A neutral phosphorus antisite on the iridium site in La₂RuIrP₂O₂ (P4̄m2, #115) (32 atoms per supercell, pure elements as reference) was studied in PET-OMAD-S (machine-learned potential), where its E_form equals 2.46 eV.

Within WC, a neutral missing tin atom in Sn₂Ge₃SiN₈ (Imm2, #44) (28 atoms per supercell, pure elements as reference) (remark: doubtful: it includes the strain energy of another functional's geometry) is found to have an E_form of 5.93 eV.